Calculations on N3 Nb1 Ti1 Zr1 (P3m1, #156) with PBEsol+SOC yield an electronic density of states near the Fermi level (within about 0.2 eV) of 0.407 states/eV per atom.
Calculations on Ag2 Hf2 Sc1 Y1 (P-1, #2) with r2SCAN+SOC (remark: doubtful: it includes the strain energy of another functional's geometry) yield a ScHfAg–YHfAg mixing energy (Cmcm endmembers as reference) of 11.03 meV atom⁻¹.
Calculations on Ni1 Pt2 W1 (I4/mmm, #139) with SOGGA11 yield a basal-plane ρλ of 10.05 10⁻¹⁶ Ω m² and a ρλ along the c-axis of 18.48 10⁻¹⁶ Ω m².
With PBEsol, we obtain for Cu1 Y1 Zn1 (C2/m, #12) a bulk modulus of 86 GPa.
With PET-OMat-S (machine-learned potential), we obtain for Hg4SiGe3 (R3m) (remark: without LO-TO splitting) a top zone-centre optical mode of 385 cm⁻¹.
Calculations on InGaAl2N4 (P-42m) (at 10 GPa) with r2SCAN yield a relative change in volume ΔV/V0 of -4.696 %.
With r2SCAN, we obtain for Al2 As3 In4 N1 Sb2 (Pm, #6) an enthalpy of formation of -0.21 eV per atom.
Calculations on Cu1 Ni1 Pd2 Ti2 Zn2 (P-4m2, #115) with PBEsol yield a lowest Γ-point phonon frequency excluding acoustic modes (imaginary reported as negative) of 47.92 cm⁻¹.
Calculations on Al2 Ga1 N3 (Cmc2_1, #36) with PET-OMAD-S (machine-learned potential) yield an enthalpy of formation of -1.20 eV per atom.
Calculations on MnNiAl2 (Cmmm) with PBEsol yield a density ρ of 5.717 g/cm3, a nearest-neighbor distance averaged over all atoms of 2.497 Å and an average distance between Ni and its 8 nearest neighbours of 2.476 Å.
Calculations on C1 Ga1 Ta1 Ti1 (P-3m1, #164) (ε_biax = +1.5% in the (0001) plane) with GAM yield a mean atomic volume of 14.1 Å³ per atom.
With PBEsol, we obtain for Au5 V1 (P2/m, #10) a speed of sound (shear waves, polycrystal) of 1.456 km s⁻¹ and a θD^el of 192.2 K.